Computed values

formula, space group, system, method, remark, principal ²⁷Al hyperfine value (smallest in size) [MHz], principal ²⁷Al hyperfine value (middle in size) [MHz], principal ²⁷Al hyperfine value (largest in size) [MHz]
alpha-Al2O3, R-3c, "As on Al's site, charge -1, spin 1/2, about C3 symmetry, nucleus: Al with 6 O at 1.89 to 1.95 Å, 3.11 Å from the atom with the most spin", HSE, the isotropic part lacks core polarization, -0.86, -2.58, -2.58